We ran optB86b-vdW on a SrCuBiS3(010) slab [P2_1/m, no. 11] (7.9 Å film) and found that its electron affinity is 3.33 eV.
We ran LDA on a ScAgTe2(001) slab [P-42_1m, no. 113] (18.2 Å film) and found that its electron affinity is 4.57 eV.
We ran GGA-PBEsol on the (001) surface of SrPb2F6 [Immm] (18.6 Å film) and found that its electron affinity is 2.11 eV.
We ran GGA-PBEsol on an AgP3O8(110) slab [C2/m, no. 12] (8.2 Å film) and found that its electron affinity is 3.23 eV.
We ran WC on a (11-20) surface slab of BaAlSnH (about 11 Å thick (on the ordered crystal's own axes), with I for the outermost H) and found that its electron affinity is 3.70 eV.
We ran r²SCAN on the (010) surface plane of TlF3 (thallium trifluoride) [Pnma, no. 62] (7.1 Å film) and found that its electron affinity is 7.49 eV.
We ran HSEsol on the (010) surface of Cu2CdGeSSe3 [Cm] (8.0 Å film) and found that its electron affinity is 4.22 eV.
We ran GGA-PBEsol on a (010) surface slab of Ag2PdF4 (about 9 Å thick (on the ordered crystal's own axes), with Cl for the outermost F) and found that its electron affinity is 4.73 eV.
We ran LDA on a Sr2VN3(001) slab [C2/c, no. 15] (18.3 Å film) and found that its electron affinity is 2.66 eV.
When the (100) surface of Ba2OHI [C2/m] (18.2 Å film) is calculated with LDA, the electron affinity is 1.87 eV.
We ran HSE on the (11-20) surface of CdS [R3m] (8.2 Å film) and found that its electron affinity is 3.90 eV. Measurements on CdS (P63mc) find an electron affinity of 4.5 eV.
When an ordered PbS0.75Se0.25(010) slab [P2_1/m, no. 11] (8.4 Å film) is calculated with LDA, the electron affinity is 3.70 eV.